{"compound": "LaEuSi4", "space_group": "I-4m2", "method": "DFT-r2SCAN", "site magnetic moment (max.) [Bohr magnetons]": 6.75, "Js [T]": 0.63, "abs((N_↑ − N_↓)/(N_↑ + N_↓)) at EF [%]": 12, "energy advantage of parallel spin alignment over the best alternative arrangement [meV per magnetic atom]": 1.9}